First-principles data

According to HISS, the (10-10) facet of rhombohedral BaIrGa2 (R-3m, no. 166) (12.3 Å slab) has a density of states within about 0.2 eV of the Fermi level of 0.408 states/eV per atom.
According to r2SCAN+SOC, the (010) surface of SrLa5Ag6 (Cmmm) (8.0 Å film) has a density of states within about 0.2 eV of the Fermi level of 1.045 states/eV per atom.
At the BEEF-vdW level, the (11-20) surface of CoPt2Ni2Si4 (P3m1) (3.9 Å film) shows a density of states within about 0.2 eV of the Fermi level of 0.779 states/eV per atom.
At the r2SCAN+SOC level, the (0001) surface of Pt6Ga8Si (R-3) (10.5 Å film) shows a density of states within about 0.2 eV of the Fermi level of 0.283 states/eV per atom.
According to mBEEF, the (10-10) facet of hexagonal CaPt2In (P63/mmc, no. 194) (11.8 Å slab) has a density of states within about 0.2 eV of the Fermi level of 0.378 states/eV per atom.
According to HSE, a (110) film of LaYAgCu (with a thickness of about 8 Å) has a density of states within about 0.2 eV of the Fermi level of 0.639 states/eV per atom.
At the HSE level, Ca2Pt2Sn (Immm) shows a density of states within about 0.2 eV of the Fermi level of 0.416 states/eV per atom.
According to SCAN+rVV10, the (100) facet of tetragonal CaAgCuSi2 (I-4m2, no. 119) (8.2 Å slab) has a density of states within about 0.2 eV of the Fermi level of 0.326 states/eV per atom.
According to GGA-PBEsol, the (10-10) facet of hexagonal ZrNi2Si (P63/mmc, no. 194) (6.8 Å slab) has a density of states within about 0.2 eV of the Fermi level of 0.882 states/eV per atom.
At the GGA-PBEsol level, the (110) facet of orthorhombic Sc3CP (Cmcm, no. 63) (6.6 Å slab) shows a density of states within about 0.2 eV of the Fermi level of 1.076 states/eV per atom.
According to r²SCAN, the (100) facet of tetragonal ordered Hf0.5Ti0.5TaGe (I4mm, no. 107) (5.7 Å slab) has a density of states within about 0.2 eV of the Fermi level of 1.115 states/eV per atom.
At the GGA-PBEsol level, cubic PdNiSb (F-43m, no. 216) shows a density of states within about 0.2 eV of the Fermi level of 0.633 states/eV per atom, a mean Fermi velocity of 6.781 10⁵ m/s, a shear modulus (Hill average) of 18.17 GPa, a Young's modulus (Hill average) of 52.34 GPa, an elastic constant C11 of 177.8 GPa and an elastic constant C12 of 128.7 GPa.